Computed values

Nb2CdCl6 (C2/m)
functional: r2SCAN+D3(BJ)
enthalpy of formation: -1.37 eV per atom

SrLa2AlO (P4/mmm)
functional: optB86b-vdW
enthalpy of formation: -1.37 eV per atom

ordered Mg0.5Zn0.5La (P4/mmm)
functional: DFT-HSE06
enthalpy of formation: -0.26 eV per atom

HgZnS2 (P3m1)
functional: DFT-PBEsol
enthalpy of formation: -0.48 eV per atom

VHfNbC3 (P-3m1)
functional: DFT (LDA)
remark: doubtful: it includes the strain energy of another functional's geometry
enthalpy of formation: -0.67 eV per atom

Zn7S4Te3 (R3m)
functional: DFT (LDA)
remark: doubtful: it includes the strain energy of another functional's geometry
enthalpy of formation: -0.63 eV per atom

Na2Al2Se3S (P1)
functional: DFT-r2SCAN
enthalpy of formation: -1.27 eV per atom

ScPtF6 (P-1)
functional: DFT-PBEsol
enthalpy of formation: -2.45 eV per atom

YScIn2N4 (R3m)
functional: MS-PBEl
remark: doubtful: it includes the strain energy of another functional's geometry
enthalpy of formation: -0.68 eV per atom

BaIn2Te2Se2 (C2)
functional: DFT (LDA)
enthalpy of formation: -0.88 eV per atom

ordered GaAs0.25P0.75 (P-43m)
functional: DFT-r2SCAN
enthalpy of formation: -0.50 eV per atom

Ti2NbGa (Fm-3m)
functional: rMS-RPBEl
enthalpy of formation: -0.28 eV per atom